crystal & space group & case & theory & Debye temperature Θ$_{D}$ from the average sound velocity [K] \\
\hline
GaIn$_{3}$P$_{3}$Sb & No. 8 & - & GGA-PBEsol & 273.8 \\
Cl$_{2}$Yb & No. 58 & on the lattice of YbBr2 & HSE & 172.5 \\
FrLi$_{3}$S$_{2}$ & No. 164 & - & vdW-DF2 & 137.9 \\
GeO$_{4}$Zr & No. 141 & - & GGA-PBEsol & 582.5 \\
Ba$_{6}$Mo$_{2}$N$_{6}$O & No. 148 & - & r²SCAN & 249.0 \\
Co$_{7}$K$_{4}$O$_{16}$ & No. 4 & - & GGA-PBEsol & 378.8 \\
Gd$_{2}$O$_{7}$Si$_{2}$ & No. 12 & - & GGA-PBEsol & 436.3 \\
BaFeP$_{2}$Pd & No. 22 & - & MACE-MPA-0 (machine-learned potential) & 294.1 \\
Ga$_{2}$GeMgN$_{4}$ & No. 25 & on the lattice of MgGa2SnN4 & GGA-PBEsol & 588.5 \\
GeOSe & No. 144 & - & r²SCAN & 259.0 \\
VCr2InB4 & Pmmm & - & GGA-PBEsol & 649.5 \\
SbSc$_{2}$Te & No. 166 & - & r²SCAN & 302.2 \\
OP$_{3}$TaY$_{2}$ & No. 71 & - & HSE & 394.1 \\
Al$_{2}$GaIn$_{3}$N$_{5}$P & No. 8 & - & PET-OMat-S (machine-learned potential) & 434.3 \\
C$_{4}$H$_{4}$Br$_{2}$HgN$_{2}$ & No. 15 & - & r2SCAN+D3(BJ) & 158.4 \\
HfLa$_{2}$Pt$_{4}$Ti$_{2}$Zr & No. 21 & - & GGA-PBEsol & 227.2 \\
NiAs-type ScTe & No. 194 & - & r2SCAN+rVV10 & 296.1 \\
Al$_{2}$PtSr & No. 11 & - & r²SCAN & 294.5 \\
AgAs$_{2}$Ba$_{2}$Li & No. 187 & - & N12 & 251.9 \\
Ir$_{2}$Nb & No. 12 & on the lattice of CrIr2 & r²SCAN & 444.0 \\
CoGe2 & C2/m & - & GGA-PBEsol & 391.5 \\
Co$_{7}$Fe & No. 69 & - & PET-OMat-S (machine-learned potential) & 474.9 \\
V4Pd & Fmmm & at 12 GPa & r²SCAN & 388.3 \\
KIrSe2 & P-3m1 & - & GAM & 244.7 \\
Al$_{3}$BiGaP$_{3}$ & No. 160 & - & HSE & 379.9 \\
Ba$_{2}$H$_{2}$Se & No. 139 & - & GGA-PBEsol & 221.8 \\
Cu$_{5}$Pd$_{4}$ & No. 71 & - & r²SCAN & 322.9 \\
Cu$_{4}$Pd & No. 71 & - & r²SCAN & 329.4 \\
STeY & No. 8 & - & GGA-PBEsol & 236.1 \\
Zr3Bi2Sn & Cmcm & - & GGA-PBEsol & 247.2 \\
PdPtSi & No. 216 & - & PET-OMAD-S (machine-learned potential) & 250.1 \\
Cu$_{6}$GaSb & No. 25 & - & GGA-PBEsol & 323.2 \\